Computed values

When SrCaAu4Al2 (C2/m, No. 12) is calculated with DFT (LDA) (remark: doubtful: it includes the strain energy of another functional's geometry), the mixing energy relative to CaAu2Al and SrAu2Al in the P63/mmc structure is 22.62 meV per atom.